Simulation summary

ZrNb2Mo2 (Cmcm) by PBEsol (remark: without LO-TO splitting) -> highest optical phonon frequency at Γ 240 cm^-1
Ti2Ni2Zn3 (R-3m) by PBEsol (remark: without LO-TO splitting) -> highest optical phonon frequency at Γ 296 cm^-1
AsIn5P2Sb2 (Imm2, #44) by PBEsol (remark: without LO-TO splitting) -> highest optical phonon frequency at Γ 315 cm^-1
Ag2As2CaLi2 (R-3m, #166) by PET-OMAD-S (machine-learned potential) (remark: without LO-TO splitting) -> highest optical phonon frequency at Γ 366 cm^-1
CuMoTi2 (P4/mmm, #123) by PBEsol (remark: without LO-TO splitting) -> highest optical phonon frequency at Γ 299 cm^-1
BaSr3Zn2 (P4mm, #99) by PBEsol (remark: without LO-TO splitting) -> highest optical phonon frequency at Γ 115 cm^-1
Hf2Pd4Si4Zr (Immm, #71) by SevenNet-l3i5 (machine-learned potential) (remark: without LO-TO splitting) -> highest optical phonon frequency at Γ 380 cm^-1
Cl6MnTlV (P312, #149) by SevenNet-0 (machine-learned potential) (remark: without LO-TO splitting) -> highest optical phonon frequency at Γ 257 cm^-1
Rh8Ru (I4/mmm, #139) by PET-OMat-S (machine-learned potential) (remark: without LO-TO splitting) -> highest optical phonon frequency at Γ 225 cm^-1
AgPtZr4 (P4/mmm, #123) by PET-MAD-S 1.6 (machine-learned potential) (remark: without LO-TO splitting) -> highest optical phonon frequency at Γ 216 cm^-1
MgSc4Y (P4/mmm, #123) by PBEsol (remark: without LO-TO splitting) -> highest optical phonon frequency at Γ 240 cm^-1
GaIn5S3Se3 (Cm, #8) by MACE-MPA-0+D3(BJ) (machine-learned potential) (remark: without LO-TO splitting) -> highest optical phonon frequency at Γ 293 cm^-1
CaIr2Ti2 (I4/mmm, #139) by PBEsol (remark: without LO-TO splitting) -> highest optical phonon frequency at Γ 301 cm^-1
CrF6La (Fm-3m, #225) by PET-OMat-S (machine-learned potential) (remark: without LO-TO splitting) -> highest optical phonon frequency at Γ 586 cm^-1
CrV4 (R-3m, #166) by PBEsol (remark: without LO-TO splitting) -> highest optical phonon frequency at Γ 280 cm^-1
Ca3Zn2Ga (P4/mmm) by PET-OMat-S (machine-learned potential) (remark: without LO-TO splitting) -> highest optical phonon frequency at Γ 169 cm^-1
BeHgS2 (Pmn2_1, #31) by PBEsol (remark: without LO-TO splitting) -> highest optical phonon frequency at Γ 561 cm^-1
KO6Pb2Ru (P2_1/c, #14) by PBEsol (remark: without LO-TO splitting) -> highest optical phonon frequency at Γ 620 cm^-1
CuPd2Sn4 (R-3m, #166) by PBEsol (remark: without LO-TO splitting) -> highest optical phonon frequency at Γ 223 cm^-1
AgCu (Cmmm, #65) by PBEsol (remark: without LO-TO splitting) -> highest optical phonon frequency at Γ 244 cm^-1
MoReS3Te (Pm) by rVV10 (remark: without LO-TO splitting) -> highest optical phonon frequency at Γ 375 cm^-1
Ge2Ni3 (R-3m, #166) by SevenNet-l3i5 (machine-learned potential) (remark: without LO-TO splitting) -> highest optical phonon frequency at Γ 333 cm^-1
CoCu2Ni (P3m1, #156) by MACE-MPA-0 (machine-learned potential) (remark: without LO-TO splitting) -> highest optical phonon frequency at Γ 256 cm^-1
Ge5Si (C2/m, #12) by PET-OMAD-S (machine-learned potential) (remark: without LO-TO splitting) -> highest optical phonon frequency at Γ 380 cm^-1